Formula & System & Method & Remark & Result \\
\hline
reaction Ru(acac)2* → Ru(acac)* + acac* on Al-terminated RuAl(100) precovered with 7.4 Al per nm² & 1.61 nm² cell, acac: acetylacetonate & rev-vdW-DF2 & this method missed its lab check on clean surfaces' barriers & activation barrier from the adsorbed reactant 0.38 eV \\
reaction Cu(hfac)(vtms)* → Cu(CF3C(O)CC(CF3)O)(vtms)* + H* on Al-terminated θ-CuAl2(001) precovered with 1.6 CH3CH(CH2)CH3 per nm² & 1.83 nm² cell, hfac: hexafluoroacetylacetonate, vtms: vinyltrimethylsilane, SiC5H12 & rev-vdW-DF2 & this method missed its lab check on clean surfaces' barriers; the layer has a lower arrangement that the search missed & activation barrier from the adsorbed reactant 2.41 eV; energy of the transition state relative to the gas-phase reactant -1.19 eV \\
Si(CH3)3(OC(CH3)(CHC(CH3)(O)))* → Si(CH3)2(OC(CH3)(CHC(CH3)(O)))* + CH3* on the Pt(111) surface & - & optB88-vdW//rev-vdW-DF2 & the same calculation in rev-vdW-DF2 missed its lab check & activation barrier from the adsorbed reactant 1.22 eV; energy of the transition state relative to the gas-phase reactant -0.70 eV \\
reaction Rh(acac)(cod)* → Rh(acac)* + cod* on Rh(211) precovered with 1.1 acac per nm² & 1.78 nm² cell, acac: acetylacetonate, cod: 1,5-cyclooctadiene & optB88-vdW//rev-vdW-DF2 & the same calculation in rev-vdW-DF2 missed its lab check on clean surfaces' barriers; the barrier may be far too high, as the path may not begin at the reactant's lowest pose; close to its periodic image, so may depend on the cell's size; DFT didn't follow the whole path & activation barrier from the adsorbed reactant 1.03 eV; energy of the transition state relative to the gas-phase reactant -2.53 eV \\
reaction Ni(tmeda)Cl2* → Ni(CH3N(CH2)CH2CH2N(CH3)CH3)Cl2* + H* on Al/Ni-terminated NiAl(110) precovered with 11.0 H per nm² & 1.64 nm² cell, tmeda: tetramethylethylenediamine & optB88-vdW//rev-vdW-DF2 & the same calculation in rev-vdW-DF2 missed its lab check on clean surfaces' barriers & activation barrier from the adsorbed reactant 1.73 eV; energy of the transition state less that on the clean surface, both relative to the gas -0.01 eV \\
splitting of adsorbed CH3CHCHC into adsorbed CH2CHCHC and one hydrogen adatom on the silicon-terminated (210) face of HfSi (axis lengths b < c < a) & - & r2SCAN+rVV10//rev-vdW-DF2 & the same calculation in rev-vdW-DF2 missed its lab check & activation barrier from the adsorbed reactant 0.93 eV \\
SiBr2N(CH3)2(ads) → SiBrN(CH3)2(ads) + Br(ads) on C54-TiSi2(131) (Si/Ti termination, a < b < c) & - & r2SCAN+rVV10//rev-vdW-DF2 & the same calculation in rev-vdW-DF2 missed its lab check; a bond is so stretched that an adsorbate may be little more than its pieces; the path may not begin at the reactant's pose; the top lies below the separated reactants or products & activation barrier from the adsorbed reactant -0.01 eV \\
the reaction Ir(CH2CHCHCH2)* → Ir(CH2CHCHCH)* + H* on Ir(100) & - & rev-vdW-DF2 & this method missed its lab check & activation barrier from the adsorbed reactant 0.45 eV \\
reaction Al(CH3)2(Cp)* → Al(CH3)2* + (Cp)* on Al-terminated Ni2Al3(10-11) & - & RPBE//rev-vdW-DF2 & an adsorbate's ring lies on the surface, and has nearly left its metal; the top lies below the separated reactants or products & activation barrier from the adsorbed reactant -0.09 eV \\
reaction Co(acac)2* → Co(CH3C(O)CC(CH3)O)(acac)* + H* on Co/Si-terminated CoSi2(110) & acac: acetylacetonate & RPBE//rev-vdW-DF2 & - & activation barrier from the adsorbed reactant 1.31 eV; energy of the transition state relative to the gas-phase reactant 1.13 eV \\
CH3C(CH)(CH3)NH2* → CH3C(C)(CH3)NH2* + H* on W(110) & - & rev-vdW-DF2 & this method missed its lab check & activation barrier from the adsorbed reactant 0.24 eV \\
the reaction CHCC* → CH* + C2* on Al/Cu-terminated η2-CuAl(001) (axes b < c < a) & - & optB88-vdW//rev-vdW-DF2 & the same calculation in rev-vdW-DF2 missed its lab check; the surface itself rearranges; a much lower path may exist & activation barrier from the adsorbed reactant 1.95 eV \\
reaction Al(C2H5)(Cp)* → Al(C2H5)* + (Cp)* on Al/Sc-terminated Al3Sc(111) & - & RPBE//rev-vdW-DF2 & - & activation barrier from the adsorbed reactant 0.15 eV \\
the reaction Ni(tmeda)Cl2* → Ni(tmeda)Cl* + Cl* on Ni/Si-terminated NiSi(111) precovered with 2.6 Si per nm² & 1.54 nm² cell, tmeda: tetramethylethylenediamine & RPBE//rev-vdW-DF2 & an adsorbed state may be short-lived; the surface itself rearranges; may be bound too weakly, as this method favours another spin; further bonds break past the saddle & activation barrier from the adsorbed reactant 0.36 eV \\
SiH2Cl2* → SiHCl2* + H* on CsCl-type RuSi(110), Ru/Si termination, 6.2 CO per nm² precoverage & supercell area of 0.97 nm² & rev-vdW-DF2 & this method missed its lab check on clean surfaces' barriers & activation barrier from the adsorbed reactant 0.65 eV; reverse activation barrier from the separately adsorbed products 0.95 eV; energy of the transition state relative to the gas-phase reactant -0.48 eV; energy of the transition state less that on the clean surface, both relative to the gas 0.92 eV \\
reaction Mo(CH2CHCH2)Cp(CO)2* → Mo(CH2CHCH2)Cp(CO)* + CO* on Mo(321) precovered with 6.6 CO per nm² & supercell area of 1.67 nm² & rev-vdW-DF2 & this method missed its lab check on clean surfaces' barriers; an adsorbate's ring lies on the surface, and has nearly left its metal; the saddle has no imaginary mode on a rigid slab; the saddle is mainly another motion than the bond's breaking & activation barrier from the adsorbed reactant 0.24 eV \\